Computed values

[DD-RSH-CAM] InHgTlCl₆ (space group No. 149): calculated largest gap near EF = 4.914 eV, calculated E_LUMO − E_HOMO = 4.914 eV
[r²SCAN] 4H-SiC, Zn-on-Si substitution (Zn(Si)) (site 2 of 2), 1 in 16 (remark: doubtful: the moment doesn't fit the electron count, so bands are partly filled on this k-mesh): calculated largest gap near EF = 1.678 eV, calculated E_LUMO − E_HOMO = 0.000 eV; vs observed: undoped SiC (4H, P63mc): band gap = 3.26 eV (300 K)
[r2SCAN+D4] Zn₂CdMgSe₄ (space group No. 25), neutral Se interstitial (Seᵢ), 32-atom cell: calculated largest gap near EF = 1.802 eV, calculated E_LUMO − E_HOMO = 1.802 eV
[HSE] SnCa₂S₄ (space group No. 40): calculated largest gap near EF = 3.603 eV, calculated E_LUMO − E_HOMO = 3.603 eV; vs observed: SnCa2S4 (orthorhombic): band gap = 2.32 eV